First-principles data

* gas-phase reaction [BeCl2]2 → 2 BeCl2: a collision-limit estimate on CCSD(T)//PBE0-D3(BJ) (remark: not checked against measurements) log10(k∞,max/s⁻¹) at 200 °C 5.6, log10(k∞,max/s⁻¹) at 300 °C 7.5, log10(k∞,max/s⁻¹) at 400 °C 8.9